{"formula": "Cd3HgTe4", "sg": "Fmm2", "case": "-0.75% uniaxial strain along [110]", "xc": "DFT (PBEsol)", "remark": "doubtful: it relaxed to a cell whose proportions differ from the given one's by over 8%", "directionally averaged hole effective mass (harmonic mean) [m₀]": 0.070, "strain energy per atom [meV atom⁻¹]": 0.289, "uniaxial tensile stress (negative in compression) [GPa]": -0.304}
{"formula": "Rb3TaSe4", "sg": "I-43m, no. 217", "xc": "rMGGAC", "directionally averaged hole effective mass (harmonic mean) [m₀]": 1.427}
{"formula": "In2AlPAs2", "sg": "P3m1, no. 156", "case": "at 1.5 GPa", "xc": "DFT (r2SCAN)", "directionally averaged hole effective mass (harmonic mean) [m₀]": 0.189}
{"formula": "Ga2SeS", "sg": "R3m, no. 160", "xc": "DFT-LDA", "directionally averaged hole effective mass (harmonic mean) [m₀]": 0.272}
{"formula": "LiMgFeO3", "sg": "Imm2", "xc": "r2SCAN-L", "remark": "doubtful", "directionally averaged hole effective mass (harmonic mean) [m₀]": 1.614}
{"formula": "AgGa2S3Cl", "sg": "Cm", "xc": "DFT (r2SCAN)", "remark": "doubtful", "directionally averaged hole effective mass (harmonic mean) [m₀]": 1.045}
{"formula": "CsO2I", "sg": "C2/c", "xc": "DFT (PBEsol)", "directionally averaged hole effective mass (harmonic mean) [m₀]": 1.661, "median of the energy distribution of optical transitions [eV]": 6.715}
{"formula": "Sc6InBAl4N12", "sg": "Cm, no. 8", "xc": "DFT (PBEsol)", "directionally averaged hole effective mass (harmonic mean) [m₀]": 0.681}
{"formula": "C4H4GaI3N2", "sg": "P-1", "case": "+1.6% biaxial strain in the (001) plane, other dimensions held", "xc": "DFT-LDA", "remark": "doubtful", "directionally averaged hole effective mass (harmonic mean) [m₀]": 2.016}
{"formula": "Ti3Pt3Ge2Si", "sg": "Imm2", "case": "+1.6% biaxial strain in the (001) plane", "xc": "DFT (PBEsol)", "directionally averaged hole effective mass (harmonic mean) [m₀]": 0.701, "strain energy per atom [meV atom⁻¹]": 5.219, "mean in-plane stress σ∥ (positive = tensile) [GPa]": 3.143}
{"formula": "ZnLuAlTe4", "sg": "I-4", "xc": "GAM", "directionally averaged hole effective mass (harmonic mean) [m₀]": 1.660}
{"formula": "In4SiO8", "sg": "C2/m, no. 12", "case": "at 4 GPa", "xc": "DFT (PBEsol)", "remark": "doubtful", "directionally averaged hole effective mass (harmonic mean) [m₀]": 3.550}
{"formula": "Sn4TeS7", "sg": "P3m1, no. 156", "case": "under biaxial strain of +3% in the (0001) plane", "xc": "rVV10", "remark": "doubtful: the gap is so narrow that the bands may be inverted", "directionally averaged hole effective mass (harmonic mean) [m₀]": 0.676}
{"formula": "Na8Mo2N4SO3", "sg": "P1, no. 1", "case": "at 7.5 GPa", "xc": "DFT (PBEsol)", "remark": "doubtful", "directionally averaged hole effective mass (harmonic mean) [m₀]": 5.390}
{"formula": "C8H5ClN4", "sg": "P-1, no. 2", "xc": "vdW-DF3-opt2", "directionally averaged hole effective mass (harmonic mean) [m₀]": 1.931}
{"formula": "Rb4O8ICl3", "sg": "Imm2, no. 44", "case": "uniaxial strain ∥ [010]: +2%", "xc": "DFT (r2SCAN)", "directionally averaged hole effective mass (harmonic mean) [m₀]": 1.789, "strain energy per atom [meV atom⁻¹]": 0.507, "uniaxial tensile stress (negative in compression) [GPa]": 0.530}